First-principles data

According to r²SCAN, the neutral V_Ca defect (site 2 of 2) in tetragonal Ca3Pt4Ga4 [I-42m] (33-atom cell) has a mean outward shift of the defect site's first shell of neighbours of -0.054 Å and a largest shift of a host atom of 0.388 Å.
At the r2SCAN+D3(BJ) level, a neutral S vacancy (site 3 of 3) in WMoS3Se [Imm2] (24-atom cell) shows a mean outward shift of the defect site's first shell of neighbours of -0.022 Å and a largest shift of a host atom of 0.055 Å.
At the HSE06 level, a neutral Te vacancy (next to 4 Ge and 2 Sn) in SnGe3SeTe3 [Cm] (48-atom cell) shows a mean outward shift of the defect site's first shell of neighbours of -0.041 Å and a largest shift of a host atom of 0.457 Å.
At the r²SCAN level, the neutral V_O defect (next to 1 Ta and 1 Ti) in trigonal Sr3Ta2TiO9 [P-3m1] (30-atom cell) shows a mean outward shift of the defect site's first shell of neighbours of -0.031 Å and a largest shift of a host atom of 0.111 Å.
At the r²SCAN level, the neutral Sr_Mg defect (8-fold site) in tetragonal Sr4Mg3Al [P4/mmm] (32-atom cell) shows a mean outward shift of the defect site's first shell of neighbours of 0.189 Å and a largest shift of a host atom of 0.239 Å.
According to r²SCAN, the neutral V_C defect (next to 3 Al and 3 Ti) in rhombohedral Al4Ti3C6 [R-3m] (52-atom cell) has a mean outward shift of the defect site's first shell of neighbours of 0.102 Å and a largest shift of a host atom of 0.109 Å.
According to r²SCAN, the neutral V_Hf defect (next to 6 N) in trigonal Hf3AlCN [P-3m1] (48-atom cell) has a mean outward shift of the defect site's first shell of neighbours of 0.132 Å and a largest shift of a host atom of 0.134 Å.
According to PBEsol, the neutral V_O defect (4-fold site) in orthorhombic lithium metasilicate [Cmc21] (36-atom cell) (remark: doubtful: a label or description may not fit the structure that was computed) has a mean outward shift of the defect site's first shell of neighbours of -0.197 Å.